| crystal | case | functional | remark | surface energy γ (mean of both faces, relative to the equally strained crystal) [J m⁻²] | E_rel (ref. bulk m-phase, P21/c, at zero strain) [meV per cation] | E_rel with respect to the lowest minimum located for this film [meV per cation] | absolute vacuum-level difference between the two surfaces [eV] |
|---|---|---|---|---|---|---|---|
| unsupported 6-cation-layer (010) slab cleaved from ferroelectric o-HfO2 (Pca21) | clean slab at +1.5% equibiaxial strain, polar axis along [001] | r2SCAN+rVV10 | not checked against measurements; it may have no barrier to the lower form; only metastable | 2.24 | 696.0 | 29 | 0.00 |